DFT results

Within r2SCAN, Ca$_2$Fe$_2$C$_3$ in C2/m, monoclinic is found to have a resistivity times mean free path along worst axis of 44.7 ×10⁻¹⁶ Ω m². Ag4Al3 in P-1 was studied in r2SCAN, where its unscreened plasma energy of free electrons equals 6.70 eV, its least unscreened plasma energy over polarisations equals 6.10 eV, its lowest plasmon equals 11.25 eV, its plasmonic quality −ε1/ε2 at 633 nm equals 0.85, its sunlight absorbed by an opaque piece equals 25 % and its daylight through a 10 nm film equals 20 %. Within r2SCAN, Hf$_6$BAs$_2$ in P$\bar{6}$2m, hexagonal is found to have an absorption of a small sphere in water (400 to 700 nm) of 14 μm²/μm³ and an absorption of a small sphere in water (700 to 1350 nm) of 3.3 μm²/μm³. Within r2SCAN, MgRu$_4$Sb$_{12}$ in Im$\bar{3}$, cubic is found to have a shear modulus of 30.2 GPa, a Young's modulus of 82.1 GPa, a Poisson ratio of 0.36, a density of 7.72 g/cm³, a hydrostatic bulk modulus of 98.2 GPa and a universal anisotropy index of 0.38. Within r2SCAN, NbCoSi in P4/nmm, tetragonal is found to have a unscreened plasma energy of free electrons of 2.75 eV, a least unscreened plasma energy over polarisations of 2.47 eV, a lowest plasmon of 20.93 eV, a sunlight absorbed by an opaque piece of 43 %, a daylight through a 10 nm film of 22 % and a width of hyperbolic range of 0.00 eV. Within r2SCAN, V$_4$Ga$_5$Al in P4/m, tetragonal is found to have a states at the Fermi level per eV per atom of its element (V 3d) of 0.93, a states at the Fermi level per eV per atom of its element (Ga 4s) of 0.015, a states at the Fermi level per eV per atom of its element (Ga 4p) of 0.12 and a states at the Fermi level per eV per atom of its element (Al 3p) of 0.11. Within r2SCAN+rVV10, C$_7$H$_{13}$IO$_5$ in C2, monoclinic is found to have an electrons per atom (filled shells, C 2p) of 2.7, a band centre from the valence band top (filled shells, C 2p) of -5.16 eV, an electrons per atom (filled shells, H 1s) of 0.6, a band centre from the valence band top (filled shells, H 1s) of -5.74 eV, an electrons per atom (filled shells, O 2p) of 4.7 and a band centre from the valence band top (filled shells, O 2p) of -3.95 eV. Within r2SCAN, LaPt2Cu in R-3m is found to have an interband ε2 (0.5 eV) of 83, an interband ε2 (0.75 eV) of 43, an interband ε2 (1 eV) of 32, an interband ε2 (1.25 eV) of 27, an interband ε2 (1.5 eV) of 30 and an interband ε2 (2 eV) of 21.